Simulation summary

formula & symmetry & case & functional & remark & E$_{f}$ [eV] \\
\hline
Ni & Fm-3m & neutral B interstitial, 27-atom cell, from the pure elements & r2SCAN meta-GGA & - & 0.66 \\
hafnium titanium tantalum nitride (Hf$_{2}$TiTaN) & P4/mmm & neutral tantalum-on-titanium antisite defect, 30-atom cell, from the pure elements & HSE06 hybrid DFT & doubtful: it includes the strain energy of another functional's geometry & 0.44 \\
lithium barium arsenide (Li$_{2}$BaAs$_{2}$) & I4/mmm & neutral lithium-on-arsenic antisite defect, 45-atom cell, from the pure elements & DFT (PBEsol) & - & 1.67 \\
Cd$_{5}$ZnS$_{4}$Te$_{2}$ & P3m1 & neutral sulfur monovacancy (site 1 of 4), 36-atom cell, from the pure elements & rev-vdW-DF2 & doubtful: it includes the strain energy of another functional's geometry & 2.69 \\